Within r²SCAN, Ga on the Si site next to a vacancy on the C sublattice in 4H-SiC is found to have a binding energy of the complex (positive means attraction) for Ga_Si⁻ + V_C²⁺ -> (Ga_Si-V_C)⁺ of 1.86 eV, a binding energy of the complex (positive means attraction) for Ga_Si⁻ + V_C⁺ -> (Ga_Si-V_C)⁰ of 1.43 eV and a binding energy of the complex (positive means attraction) for Ga_Si⁻ + V_C⁰ -> (Ga_Si-V_C)⁻ of 0.76 eV.
Within HSE06, F on O's site next to Y on Hf's site in HfO2 (Pca21) (remark: the host may rearrange around Y_Hf(+1)) is found to have a binding energy of the complex (positive means attraction) for Fermi level at the host's own trapped hole's level of 0.12 eV.
Ga on the Al site next to Ga on the Al site in θ-Al₂O₃ (C2/m, no. 12) was studied in HSE06 (remark: some electrons of Ga_Al–Ga_Al(-2) may be the host's own; the host may rearrange around Ga_Al–Ga_Al(-2)), where its binding energy of the complex (positive means attraction) for Ga_Al⁰ + Ga_Al⁰ + 2 e⁻ -> (Ga_Al-Ga_Al)²⁻ equals 0.10 eV.
Within HSE06, W on the In site next to a Zn-on-Ga antisite in ZnGaInO₄ (P2/m, no. 10) (ordered alloy phase) (remark: W_In(+3) may not be converged) is found to have a binding energy of the complex (positive means attraction) for p-type limit, EF = Ev of 0.29 eV and a binding energy of the complex (positive means attraction) for EF = Ev + Eg/2 of 0.95 eV.
Cd on Ga's site next to a vacancy of P in zinc-blende GaP (F-43m) was studied in HSE06 (remark: v_P can rearrange into a lower defect), where its binding energy of the complex (positive means attraction) for p-type limit, EF = Ev equals 1.57 eV, its binding energy of the complex (positive means attraction) for EF = Ev + Eg/2 equals 1.32 eV and its binding energy of the complex (positive means attraction) for neutral defects equals 2.62 eV.
Within PBE0, Ta on the Hf site next to Y on the Hf site in ordered Hf₀.₅Zr₀.₅O₂ (Pc, no. 7) (ordered alloy phase) (remark: some electrons of Ta_Hf–Y_Hf(-4) may be the host's own; some electrons of Ta_Hf(-3) may be the host's own) is found to have a binding energy of the complex (positive means attraction) for Ta_Hf³⁻ + Y_Hf⁻ -> (Ta_Hf-Y_Hf)⁴⁻ of -0.29 eV.
Within PBE0, Al on the Si site next to B on the Si site in α-quartz SiO₂ (P3₂21, no. 154) (remark: the host may rearrange around Al_Si–B_Si(0)) is found to have a binding energy of the complex (positive means attraction) for Al_Si⁰ + B_Si⁰ -> (Al_Si-B_Si)⁰ of 1.31 eV.
Within PBE0, S on the O site next to Ti on the Ga site in β-Ga₂O₃ (remark: S_O–Ti_Ga(+5) may not be converged; S_O(+4) may not be converged; the host may rearrange around S_O(+4)) is found to have a binding energy of the complex (positive means attraction) for S_O⁴⁺ + Ti_Ga⁺ -> (S_O-Ti_Ga)⁵⁺ of -1.28 eV.